DFT results

DFT-r2SCAN run on Br2 Co1 O3 Sb2 (P-1, triclinic) (remark: not the ground state; doubtful) finished: conduction-band effective mass = 4.24 m_0
DFT-r2SCAN run on Cd1 Cs1 Na1 O2 (C2/c, monoclinic) finished: conduction-band effective mass = 0.34 m_0
DFT-r2SCAN run on Cl2 K1 Rb1 (Fm-3m, cubic) finished: conduction-band effective mass = 0.39 m_0
DFT-r2SCAN run on Bi1 Ga1 Hf2 Pt2 (I-42d, tetragonal) finished: conduction-band effective mass = 0.70 m_0
HSEsol run on Ge1 O8 Si1 Sn2 (Imm2, orthorhombic) finished: conduction-band effective mass = 0.27 m_0
DFT-r2SCAN run on Ba1 O5 Sr1 Y2 (Cm, monoclinic) finished: conduction-band effective mass = 0.74 m_0
DFT-PBEsol run on Ag2 Ba1 Se2 Si1 Te2 (Fmm2, orthorhombic) (remark: doubtful: the gap is so narrow that the bands may be inverted) finished: conduction-band effective mass = 0.14 m_0
HISS+SOC run on Bi2 O1 S2 (C2/m, monoclinic), two-dimensional crystal, 1L finished: conduction-band effective mass = 0.66 m_0
optB88-vdW run on Hf1 S2 Se2 Zr1 (C2/m, monoclinic), two-dimensional crystal, 2 ML (remark: doubtful: the result may have an error that comes from the set-up or the analysis) finished: conduction-band effective mass = 0.44 m_0
r²SCAN+SOC run on Al2 Ge1 Mg1 N4 (I-42m, tetragonal) finished: conduction-band effective mass = 0.33 m_0
DFT-PBEsol run on Cu1 H6 Ir1 K2 (P-3m1, trigonal) finished: conduction-band effective mass = 0.71 m_0
HSEsol run on In2Si2TeS5, sheet (remark: doubtful) finished: conduction-band effective mass = 0.56 m_0